First-principles data

RPBE on rescaled r2SCAN geometries gives a substrate-free layer, 0.63 nm thick, parallel to the (110) plane of RuAl (space group Pm-3m) (3 atomic layers thick, top surface covered by an ordered chlorine overlayer at 7.9 atoms nm⁻², T = 300 K, current ∥ [1-10]) (remark: not checked against measurements; functionals differ widely on its moments; the adsorbed atoms are so close that they probably repel and overlap) a ballistic conductance per width (Fermi level shifted by -0.2 eV) of 5.46 G₀/nm, a ballistic conductance per width (Fermi level shifted by -0.1 eV) of 4.48 G₀/nm, a ballistic conductance per width (Fermi level shifted by +0.1 eV) of 3.61 G₀/nm and a ballistic conductance per width (Fermi level shifted by +0.2 eV) of 3.25 G₀/nm. PBEsol on rescaled r2SCAN geometries gives a substrate-free layer, 1.16 nm thick, parallel to the (100) plane of Ir (space group Fm-3m) (6 atomic layers thick, top surface covered by an ordered oxygen overlayer at 6.7 atoms nm⁻², T = 300 K, current ∥ [011]) (remark: not checked against measurements) a ballistic conductance per width of 18.9 G₀/nm, a ballistic conductance per cross-sectional area of 1.27 ×10¹⁵ S/m², a ratio to the bulk's ballistic conductance per area of 0.622, a ratio to the bulk's conductivity (at the same constant relaxation time) of 0.393 and a ratio to the clean film's ballistic conductance (along the same crystal direction) of 0.732. RPBE on rescaled r2SCAN geometries gives a substrate-free layer, 0.56 nm thick, parallel to the (10-10) plane of Pd<sub>2</sub>Si (space group P-62m) (7 atomic layers thick, terminated on each side by Pd 0.34 Å above the next Si plane before relaxation, current in the [0001] direction at 300 K) (remark: not checked against measurements) a ballistic conductance per width of 2.82 G₀/nm, a ballistic conductance per cross-sectional area of 0.385 ×10¹⁵ S/m², a ratio to the bulk's ballistic conductance per area of 0.809 and a ratio to the bulk's conductivity (at the same constant relaxation time) of 0.465. RPBE on rescaled r2SCAN geometries gives a substrate-free layer, 0.69 nm thick, parallel to the (100) plane of TaAs (space group I4<sub>1</sub>md) (4-layer slab at 300 K, current in the [010] direction) (remark: not checked against measurements; very sensitive to the Fermi level) a ballistic conductance per width of 1.56 G₀/nm, a ballistic conductance per cross-sectional area of 0.174 ×10¹⁵ S/m², a ratio to the bulk's ballistic conductance per area of 4.30 and a ratio to the bulk's conductivity (at the same constant relaxation time) of 1.88. PBEsol on rescaled r2SCAN geometries gives a substrate-free layer, 0.66 nm thick, parallel to the (111) plane of Rh (space group Fm-3m) (3 atomic layers thick, top surface covered by an ordered oxygen overlayer at 8 atoms nm⁻², T = 300 K, current ∥ [10-1]) (remark: not checked against measurements; functionals differ widely on its moments) a ballistic conductance per width of 12.4 G₀/nm, a ballistic conductance per cross-sectional area of 1.47 ×10¹⁵ S/m², a ratio to the bulk's ballistic conductance per area of 0.633, a ratio to the bulk's conductivity (at the same constant relaxation time) of 0.356, a share of the ballistic conductance in the majority spin channel of 51 % and a ratio to the clean film's ballistic conductance (along the same crystal direction) of 0.695. r2SCAN gives a substrate-free layer, 0.21 nm thick, parallel to the (110) plane of RhAl (space group Pm-3m) (1-atomic-layer slab, [001] transport direction, 300 K) (remark: not checked against measurements; magnetic here, unlike the bulk, perhaps spuriously) a ballistic conductance per width of 2.81 G₀/nm, a ballistic conductance per cross-sectional area of 1.03 ×10¹⁵ S/m², a ratio to the bulk's ballistic conductance per area of 2.20, a ratio to the bulk's conductivity (at the same constant relaxation time) of 1.47 and a share of the ballistic conductance in the majority spin channel of 39 %. r2SCAN gives a substrate-free layer, 0.41 nm thick, parallel to the (100) plane of Ag (space group Fm-3m) (2-layer slab at 300 K, current in the [011] direction) (remark: not checked against measurements) a ballistic conductance per width of 5.33 G₀/nm, a ballistic conductance per cross-sectional area of 1.01 ×10¹⁵ S/m², a ratio to the bulk's ballistic conductance per area of 1.11 and a ratio to the bulk's conductivity (at the same constant relaxation time) of 1.08. r2SCAN predicts that a substrate-free layer, 1.31 nm thick, parallel to the (100) plane of CoSi (space group P2<sub>1</sub>3) (at 300 K, transport along the less conducting in-plane <100> axis, 24 atomic layers thick, two Co/Si surfaces each cut 0.87 Å above the adjacent Co/Si layer) (remark: not checked against measurements; magnetic here, unlike the bulk, perhaps spuriously; functionals differ widely on its moments) has a ballistic conductance per width of 2.74 G₀/nm, a ballistic conductance per cross-sectional area of 0.161 ×10¹⁵ S/m², a ratio to the bulk's ballistic conductance per area of 2.46, a ratio to the bulk's conductivity (at the same constant relaxation time) of 2.14 and a share of the ballistic conductance in the better-conducting spin channel of 50 %. PBEsol on rescaled r2SCAN geometries predicts that a substrate-free layer, 0.67 nm thick, parallel to the (010) plane of NiSi (space group Pnma) (4 atomic layers thick, top surface covered by an ordered hydrogen overlayer at 3.5 atoms nm⁻², T = 300 K, current ∥ [001]) (remark: not checked against measurements) has a ballistic conductance per width of 2.97 G₀/nm, a ballistic conductance per cross-sectional area of 0.346 ×10¹⁵ S/m², a ratio to the bulk's ballistic conductance per area of 0.677, a ratio to the bulk's conductivity (at the same constant relaxation time) of 0.360 and a ratio to the clean film's ballistic conductance (along the same crystal direction) of 0.712. RPBE on rescaled r2SCAN geometries gives a free-standing 3.07 nm thick (111) film of CoSi2 (space group Fm-3m) (30 atomic layers, both faces Si-terminated and cut 0.77 Å above the next Co layer, with 8.2 O atoms/nm² adsorbed in an ordered layer on the top face, 300 K, current along [1-21]) (remark: not checked against measurements) a ballistic conductance per width of 27.6 G₀/nm, a ballistic conductance per cross-sectional area of 0.687 ×10¹⁵ S/m², a ratio to the bulk's ballistic conductance per area of 0.862, a ratio to the bulk's conductivity (at the same constant relaxation time) of 0.671 and a ratio to the clean film's ballistic conductance (along the same crystal direction) of 0.930. r2SCAN predicts that a free-standing 0.41 nm thick (100) film of Au (space group Fm-3m) (2 atomic layers, 300 K, current along [001]) (remark: not checked against measurements) has a ballistic conductance per width (Fermi level shifted by -0.2 eV) of 5.24 G₀/nm, a ballistic conductance per width (Fermi level shifted by -0.1 eV) of 5.35 G₀/nm, a ballistic conductance per width (Fermi level shifted by +0.1 eV) of 5.55 G₀/nm and a ballistic conductance per width (Fermi level shifted by +0.2 eV) of 5.65 G₀/nm. PBEsol on rescaled r2SCAN geometries gives a substrate-free layer, 0.23 nm thick, parallel to the (10-10) plane of Ru (space group P6<sub>3</sub>/mmc) (2-atomic-layer slab, Ru termination on both sides, each cut 0.78 Å above the adjacent layer, 300 K, current ∥ [1-210]) (remark: not checked against measurements; the relaxation wasn't fully converged) a ballistic conductance per width (Fermi level shifted by -0.2 eV) of 6.86 G₀/nm, a ballistic conductance per width (Fermi level shifted by -0.1 eV) of 7.00 G₀/nm, a ballistic conductance per width (Fermi level shifted by +0.1 eV) of 7.02 G₀/nm and a ballistic conductance per width (Fermi level shifted by +0.2 eV) of 7.05 G₀/nm. r2SCAN gives a free-standing 1.75 nm thick (0001) film of MoP (space group P-6m2) (11 atomic layers, both faces P-terminated, 300 K, current along [11-20]) (remark: not checked against measurements) a ballistic conductance per width (Fermi level shifted by -0.2 eV) of 8.69 G₀/nm, a ballistic conductance per width (Fermi level shifted by -0.1 eV) of 9.19 G₀/nm, a ballistic conductance per width (Fermi level shifted by +0.1 eV) of 13.7 G₀/nm and a ballistic conductance per width (Fermi level shifted by +0.2 eV) of 13.6 G₀/nm. r2SCAN gives a substrate-free layer, 1.42 nm thick, parallel to the (100) plane of Mo (space group Im-3m) (9-layer slab at 300 K, current in the [001] direction) (remark: not checked against measurements) a ballistic conductance per width (Fermi level shifted by -0.2 eV) of 15.4 G₀/nm, a ballistic conductance per width (Fermi level shifted by -0.1 eV) of 16.0 G₀/nm, a ballistic conductance per width (Fermi level shifted by +0.1 eV) of 18.3 G₀/nm and a ballistic conductance per width (Fermi level shifted by +0.2 eV) of 17.6 G₀/nm. PBEsol on rescaled r2SCAN geometries predicts that a substrate-free layer, 0.45 nm thick, parallel to the (100) plane of IrAl (space group Pm-3m) (3 atomic layers, Al-terminated on both sides, T = 300 K, transport along [011]) (remark: not checked against measurements) has a ballistic conductance per width of 5.52 G₀/nm, a ballistic conductance per cross-sectional area of 0.954 ×10¹⁵ S/m², a ratio to the bulk's ballistic conductance per area of 2.97 and a ratio to the bulk's conductivity (at the same constant relaxation time) of 1.96. RPBE on rescaled r2SCAN geometries gives a substrate-free layer, 0.48 nm thick, parallel to the (100) plane of W (space group Im-3m) (3-layer slab at 300 K, current in the [001] direction) (remark: not checked against measurements; functionals differ widely on its moments) a ballistic conductance per width of 10.9 G₀/nm, a ballistic conductance per cross-sectional area of 1.76 ×10¹⁵ S/m², a ratio to the bulk's ballistic conductance per area of 1.95, a ratio to the bulk's conductivity (at the same constant relaxation time) of 1.31 and a share of the ballistic conductance in the majority spin channel of 63 %. PBEsol gives a substrate-free layer, 1.2 nm thick, parallel to the (110) plane of CoAl (space group Pm-3m) (6 atomic layers thick, top surface covered by an ordered oxygen overlayer at 8.9 atoms nm⁻², T = 300 K, current ∥ [001]) (remark: not checked against measurements) a ballistic conductance per width (Fermi level shifted by -0.2 eV) of 11.1 G₀/nm, a ballistic conductance per width (Fermi level shifted by -0.1 eV) of 11.1 G₀/nm, a ballistic conductance per width (Fermi level shifted by +0.1 eV) of 10.3 G₀/nm and a ballistic conductance per width (Fermi level shifted by +0.2 eV) of 9.64 G₀/nm. r2SCAN predicts that a substrate-free layer, 0.73 nm thick, parallel to the (100) plane of PtAl (space group P2<sub>1</sub>3) (at 300 K, transport along the less conducting in-plane <100> axis, 6 atomic layers thick, two Al/Pt surfaces each cut 0.92 Å above the adjacent Al/Pt layer) (remark: not checked against measurements) has a ballistic conductance per width (Fermi level shifted by -0.2 eV) of 4.14 G₀/nm, a ballistic conductance per width (Fermi level shifted by -0.1 eV) of 4.21 G₀/nm, a ballistic conductance per width (Fermi level shifted by +0.1 eV) of 4.57 G₀/nm and a ballistic conductance per width (Fermi level shifted by +0.2 eV) of 4.95 G₀/nm. RPBE on rescaled r2SCAN geometries predicts that a substrate-free layer, 5.06 nm thick, parallel to the (110) plane of Cu (space group Fm-3m) (40-layer slab at 300 K, current in the [001] direction) (remark: not checked against measurements) has a ballistic conductance per width (Fermi level shifted by -0.2 eV) of 60.9 G₀/nm, a ballistic conductance per width (Fermi level shifted by -0.1 eV) of 61.6 G₀/nm, a ballistic conductance per width (Fermi level shifted by +0.1 eV) of 62.1 G₀/nm and a ballistic conductance per width (Fermi level shifted by +0.2 eV) of 61.7 G₀/nm. r2SCAN gives a substrate-free layer, 1.29 nm thick, parallel to the (100) plane of NiAl (space group Pm-3m) (conduction along [011] at 300 K, ordered array of 6.1 hydrogen adatoms per nm² on the upper face of 9 atomic layers ending in aluminum on both sides) (remark: not checked against measurements) a ballistic conductance per width (Fermi level shifted by -0.2 eV) of 15.6 G₀/nm, a ballistic conductance per width (Fermi level shifted by -0.1 eV) of 14.9 G₀/nm, a ballistic conductance per width (Fermi level shifted by +0.1 eV) of 14.3 G₀/nm and a ballistic conductance per width (Fermi level shifted by +0.2 eV) of 14.1 G₀/nm. PBEsol on rescaled r2SCAN geometries predicts that a substrate-free layer, 0.99 nm thick, parallel to the (110) plane of CuAl<sub>2</sub> (space group I4/mcm) (9 atomic layers, Al termination on both faces, as-cut d<sub>12</sub> = 1.35 Å to the subsurface Al layer, ordered F overlayer on the top face, coverage 4.9 atoms nm⁻², T = 300 K, I ∥ [001]) (remark: not checked against measurements) has a ballistic conductance per width (Fermi level shifted by -0.2 eV) of 6.97 G₀/nm, a ballistic conductance per width (Fermi level shifted by -0.1 eV) of 7.50 G₀/nm, a ballistic conductance per width (Fermi level shifted by +0.1 eV) of 6.61 G₀/nm and a ballistic conductance per width (Fermi level shifted by +0.2 eV) of 6.24 G₀/nm. PBEsol on rescaled r2SCAN geometries predicts that a substrate-free layer, 0.59 nm thick, parallel to the (001) plane of NbAs (space group I4<sub>1</sub>md) (asymmetric slab of 4 atomic layers, ordered H adlayer (8.3 atoms/nm²) on the Nb-terminated top surface, 300 K, transport along the higher-conductivity in-plane <100> direction) (remark: not checked against measurements; functionals differ widely on its moments) has a ballistic conductance per width of 4.91 G₀/nm, a ballistic conductance per cross-sectional area of 0.651 ×10¹⁵ S/m², a ratio to the bulk's ballistic conductance per area of 12.0, a ratio to the bulk's conductivity (at the same constant relaxation time) of 7.01 and a ratio to the clean film's ballistic conductance (along the same crystal direction) of 1.23. r2SCAN gives a substrate-free layer, 4.97 nm thick, parallel to the (111) plane of NiSi<sub>2</sub> (space group Fm-3m) (48 atomic layers thick, terminated on each side by Si 0.78 Å above the next Ni plane before relaxation, current in the [10-1] direction at 300 K) (remark: not checked against measurements) a ballistic conductance per width of 30.2 G₀/nm, a ballistic conductance per cross-sectional area of 0.471 ×10¹⁵ S/m², a ratio to the bulk's ballistic conductance per area of 0.854 and a ratio to the bulk's conductivity (at the same constant relaxation time) of 0.706. RPBE on rescaled r2SCAN geometries predicts that a substrate-free layer, 1.19 nm thick, parallel to the (10-10) plane of Os (space group P6<sub>3</sub>/mmc) (10-atomic-layer slab, Os termination on both sides, each cut 0.79 Å above the adjacent layer, 300 K, current ∥ [0001]) (remark: not checked against measurements; functionals differ widely on its moments) has a ballistic conductance per width (Fermi level shifted by -0.2 eV) of 16.1 G₀/nm, a ballistic conductance per width (Fermi level shifted by -0.1 eV) of 15.8 G₀/nm, a ballistic conductance per width (Fermi level shifted by +0.1 eV) of 15.5 G₀/nm and a ballistic conductance per width (Fermi level shifted by +0.2 eV) of 16.1 G₀/nm. r2SCAN predicts that a substrate-free layer, 1.98 nm thick, parallel to the (111) plane of TiSi<sub>2</sub> (space group Fddd) (cell axes a, b, c in order of increasing length, atomic layers: 32, termination: Si on both faces, unrelaxed outermost Si–Si interlayer spacing: 0.28 Å, temperature: 300 K, transport direction: [10-1]) (remark: not checked against measurements; partly reconstructed from the ideal cut) has a ballistic conductance per width (Fermi level shifted by -0.2 eV) of 12.0 G₀/nm, a ballistic conductance per width (Fermi level shifted by -0.1 eV) of 11.9 G₀/nm, a ballistic conductance per width (Fermi level shifted by +0.1 eV) of 9.45 G₀/nm and a ballistic conductance per width (Fermi level shifted by +0.2 eV) of 8.89 G₀/nm. PBEsol + non-self-consistent spin-orbit coupling on rescaled r2SCAN geometries gives a substrate-free layer, 1.17 nm thick, parallel to the (001) plane of MoSi<sub>2</sub> (space group I4/mmm) (9 atomic layers thick, terminated on each side by Si 1.29 Å above the next Mo plane before relaxation, current in the [110] direction at 300 K) (remark: not checked against measurements) a ballistic conductance per width (Fermi level shifted by -0.2 eV) of 6.65 G₀/nm, a ballistic conductance per width (Fermi level shifted by -0.1 eV) of 3.48 G₀/nm, a ballistic conductance per width (Fermi level shifted by +0.1 eV) of 5.50 G₀/nm and a ballistic conductance per width (Fermi level shifted by +0.2 eV) of 7.06 G₀/nm. PBEsol on rescaled r2SCAN geometries gives a substrate-free layer, 0.79 nm thick, parallel to the (101) plane of Al<sub>3</sub>Ti (space group I4/mmm) (D022 structure, 9 atomic layers, both faces Al-terminated and cut 0.87 Å above the next Al layer, 300 K, current along [010]) (remark: not checked against measurements) a ballistic conductance per width (Fermi level shifted by -0.2 eV) of 6.04 G₀/nm, a ballistic conductance per width (Fermi level shifted by -0.1 eV) of 4.88 G₀/nm, a ballistic conductance per width (Fermi level shifted by +0.1 eV) of 3.75 G₀/nm and a ballistic conductance per width (Fermi level shifted by +0.2 eV) of 3.31 G₀/nm. r2SCAN on rescaled PBEsol geometries predicts that a substrate-free layer, 0.4 nm thick, parallel to the (111) plane of Co (space group Fm-3m) (2-layer slab at 300 K, current in the [10-1] direction) (remark: not checked against measurements) has a ballistic conductance per width of 5.62 G₀/nm, a ballistic conductance per cross-sectional area of 1.07 ×10¹⁵ S/m², a ratio to the bulk's ballistic conductance per area of 0.827, a ratio to the bulk's conductivity (at the same constant relaxation time) of 0.864 and a share of the ballistic conductance in the majority spin channel of 56 %. RPBE on rescaled r2SCAN geometries gives a substrate-free layer, 0.18 nm thick, parallel to the (010) plane of TiSi (space group Pnma) (1-atomic-layer slab, [100] transport direction, 300 K) (remark: not checked against measurements; partly reconstructed from the ideal cut; functionals differ widely on its moments; gapped, so only thermal carriers conduct and the value is very unsure) a ballistic conductance per width of 0.0497 G₀/nm, a ballistic conductance per cross-sectional area of 0.0210 ×10¹⁵ S/m², a ratio to the bulk's ballistic conductance per area of 0.0863 and a ratio to the bulk's conductivity (at the same constant relaxation time) of 0.0337. RPBE on rescaled r2SCAN geometries gives a substrate-free layer, 1.89 nm thick, parallel to the (111) plane of Al<sub>3</sub>Sc (space group Pm-3m) (8 atomic layers thick, top surface covered by an ordered oxygen overlayer at 3.5 atoms nm⁻², T = 300 K, current ∥ [10-1]) (remark: not checked against measurements) a ballistic conductance per width (Fermi level shifted by -0.2 eV) of 9.83 G₀/nm, a ballistic conductance per width (Fermi level shifted by -0.1 eV) of 8.49 G₀/nm, a ballistic conductance per width (Fermi level shifted by +0.1 eV) of 7.80 G₀/nm and a ballistic conductance per width (Fermi level shifted by +0.2 eV) of 8.72 G₀/nm. PBEsol on rescaled r2SCAN geometries gives a substrate-free layer, 1.36 nm thick, parallel to the (110) plane of WSi<sub>2</sub> (space group I4/mmm) (6-layer slab at 300 K, current in the [1-10] direction) (remark: not checked against measurements) a ballistic conductance per width of 8.85 G₀/nm, a ballistic conductance per cross-sectional area of 0.503 ×10¹⁵ S/m², a ratio to the bulk's ballistic conductance per area of 3.66 and a ratio to the bulk's conductivity (at the same constant relaxation time) of 1.83. r2SCAN predicts that a free-standing 0.43 nm thick (100) film of Mo3Si (space group Pm-3n) (3 atomic layers, both faces Mo/Si-terminated, 300 K, current along the more conductive in-plane <100> axis) (remark: not checked against measurements; magnetic here, unlike the bulk, perhaps spuriously) has a ballistic conductance per width (Fermi level shifted by -0.2 eV) of 5.13 G₀/nm, a ballistic conductance per width (Fermi level shifted by -0.1 eV) of 5.00 G₀/nm, a ballistic conductance per width (Fermi level shifted by +0.1 eV) of 5.08 G₀/nm and a ballistic conductance per width (Fermi level shifted by +0.2 eV) of 5.10 G₀/nm.